First-principles data

Formula & Space group & System & Theory & Remark & Result \\
\hline
Cs2CdSnTe4 & I-42m & - & GGA-PBEsol & - & volume per atom 37.9 Å³ per atom \\
ordered Sc3.5Ga1.5N & Cmmm & neutral Ga self-interstitial (Ga_i), simulation box of 24 atoms & r2SCAN+SOC & - & electronic density of states near the Fermi level (within about 0.4 eV) 0.444 states/eV per atom \\
Ta7Se12 & C2/m & substitutional P impurity at the Se site (P_Se) (site 2 of 4), 1/24 substitution & r2SCAN+D3(BJ) & - & electronic density of states near the Fermi level (within about 0.4 eV) 0.473 states/eV per atom \\
Li5PS4Cl2 & Amm2 & substitutional Bi impurity at the S site (Bi_S) (4-fold site), 6.25% Bi substitution & HSE & - & maximum site-projected spin moment 0.537 μB \\
Pd2Ni2Zn3 & R-3m & (10-11) surface, 10.5 Å film & r2SCAN+rVV10 & - & E_surf 1.90 J m-2 \\
LaNi2SbC & Cmcm & - & r²SCAN & - & B0 106 GPa \\
Mg3Cd2Zn3Se8 & Pm & Sb substituting for Se (site 7 of 8), 1 in 16 & r²SCAN & - & lattice constant a 7.194 Å; b-axis lattice constant 4.160 Å; c-axis lattice parameter 14.05 Å; mean dopant-site bond length (CN = 4) 2.755 Å; volume change per atom 1.493 % \\
PtIn5 & I4/mcm & (100)-oriented surface, 7.0-Å-thick slab & rev-vdW-DF2 & - & electronic density of states near the Fermi level (within about 0.2 eV) 0.508 states/eV per atom \\
ordered Sr0.5Ca0.5Ni2Sn & P-6m2 & neutral vacant Ca site (Va_Ca), supercell size: 32 atoms, reference: pure elements & r²SCAN & - & energy of formation 3.20 eV \\
Ga2TeS & P-3m1 & sheet, 2 layers & TM & - & direction-averaged hole mass mh (harmonic mean) 0.183 m_e \\
AgZn2InTe4 & I-42m & Cd substituting for In, 1 in 4 & HSE & - & energy of substitution 0.79 eV \\
Ta2VRu5 & Pbam & (100)-oriented surface, 10.7-Å-thick slab & GGA-PBEsol & - & electronic density of states near the Fermi level (within about 0.2 eV) 0.779 states/eV per atom \\
InAl5As6 & R3 & neutral As vacancy (site 3 of 4), 24-atom cell, from the pure elements & GGA-PBEsol & doubtful & energy of formation 4.00 eV \\
Hf2NbTi2C5 & R-3m & neutral Ti-on-Nb antisite defect (Ti_Nb), simulation box of 40 atoms & r²SCAN & - & average outward movement of the atoms coordinating the defect site -0.018 Å; maximum host-atom displacement Δr_max 0.019 Å \\
Mo3Pd2N & P4132 & O substituting for N, 1 in 4 & HSE & - & energy of substitution -0.80 eV \\
TiPd & P21/m & (010) surface, 11.3 Å film & HSE & - & electronic density of states near the Fermi level (within about 0.2 eV) 0.792 states/eV per atom \\
HfZrZn4 & F-43m & neutral Zn-on-Zr antisite, 24-atom cell, from the pure elements & PET-OMAD-S (machine-learned potential) & - & energy of formation 0.78 eV \\
Ba2VS4 & I4/mmm & - & HSE & doubtful: the run may have ended in a false, metastable or unconverged electronic or spin state & electronic density of states near the Fermi level (within about 0.2 eV) 0.184 states/eV per atom; spin polarization around the Fermi energy 99.45 %; maximum site-projected spin moment 1.410 μB \\
BaSi2 & P6/mmm & (10-11)-oriented surface, 14.5-Å-thick slab & MACE-MPA-0 (machine-learned potential) & - & E_surf 0.39 J m-2 \\
orthorhombic CuGeO3 & Pmma & F substituting for O (3-fold site), 1 in 18 & r2SCAN+D3(BJ) & not the ground state & lattice constant a 7.940 Å; b-axis lattice constant 2.956 Å; c-axis lattice parameter 4.964 Å; mean dopant-site bond length (CN = 3) 2.123 Å; volume change per atom -0.712 % \\
Mo2VO6 & P42/mnm & neutral Mo vacancy, 36-atom cell, from the pure elements & r2SCAN+rVV10 & doubtful: it includes the strain energy of another functional's geometry & energy of formation 3.16 eV \\
NiTe & R3m & sheet, 2 layers thick & rVV10 & - & work function 4.73 eV \\
Ba6PtAs2 & C2/m & - & PET-MAD-S 1.6 (machine-learned potential) & - & G_VRH 9.59 GPa; VRH Young's modulus 24.35 GPa; Voigt-Reuss-Hill Poisson ratio ν_VRH 0.270; polycrystalline longitudinal elastic wave velocity vl 2.608 km/s; transverse sound velocity vt of the polycrystalline aggregate 1.465 km/s; Debye temperature from elastic constants 133.3 K \\
Hf5Mn4Ga & P4/mmm & - & BLYP & - & net magnetization 0.21 μB per atom \\
K2HgGeSe4 & I-42m & (100) surface, 4.0 Å film & vdW-DF3-opt1 & doubtful: it includes the strain energy of another functional's geometry & E_surf 0.34 J m-2 \\
Co3PdNi2 & P4/mmm & - & PET-OMat-S (machine-learned potential) & - & enthalpy of formation 0.06 eV per atom \\
Ti3AlC2 & P63/mmc & B substituting for C, 1 in 16 & optB88-vdW & - & electronic density of states near the Fermi level (within about 0.4 eV) 0.347 states/eV per atom \\
PtNi5Al6 & Cmmm & (010)-oriented surface, 6.2-Å-thick slab & HISS & - & calculated energy gap 0.00 eV \\
CoNiCu3 & R3m & - & SOGGA & - & net magnetization 0.31 μB per atom \\
Hf4IrAu & P4/mmm & (110)-oriented surface, 4.6-Å-thick slab & HSE & - & calculated energy gap 0.00 eV \\
Sc4GeAsTe2 & P2/m & - & GGA-PBEsol & - & electronic density of states near the Fermi level (within about 0.4 eV) 0.342 states/eV per atom \\
YNi4Ga2Al & R-3m & (10-10)-oriented surface, 5.8-Å-thick slab & GGA-PBEsol & - & calculated energy gap 0.00 eV \\